An atomically thin sheet of SnSSe [P63mc, #186] (4 layers) was studied in rev-vdW-DF2 (remark: doubtful), where its electron affinity (EA) equals 6.40 eV. Within r2SCAN meta-GGA, a Ge dopant on an O site in pyrite IrO2 (1 in 32) (remark: doubtful) is found to have a ΔE_sub of 3.94 eV. Within DFT-LDA, Al6Cu2RuW [Amm2, #38] (remark: doubtful: it includes the strain energy of another functional's geometry) is found to have a formation energy per atom of -0.19 eV per atom. Within PET-OMat-S+D3(BJ) (machine-learned potential), CrMo [Fd-3m, #227] is found to have a formation energy per atom of 0.10 eV per atom. Within r2SCAN meta-GGA, Al2LaGe2 [P-3m1, #164] is found to have a density of states within about 0.4 eV of the Fermi energy of 0.354 states/eV per atom. Within r2SCAN meta-GGA, Au8CuIn2 [Immm] is found to have a formation energy per atom of -0.10 eV per atom. Within GGA-PBEsol, Ir5WV4 [P4/mmm, #123] is found to have an elastic tensor component C33 of 455.6 GPa, an elastic tensor component C44 of 175.5 GPa, a VRH Poisson's ratio of 0.300, a v_L (polycrystal) of 5.560 km s⁻¹, a polycrystalline transverse sound velocity of 2.974 km s⁻¹ and a Debye temperature derived from elastic moduli of 413.3 K. A neutral vacancy on the Cu sublattice in quadruple perovskite Mn4Cu3CaO12 (40-atom cell) was studied in PBEsol+DMFT, where its max. long-lived d moment (PM state) equals 2.875 μ_B and its largest instantaneous d-shell moment m_inst equals 3.094 μ_B.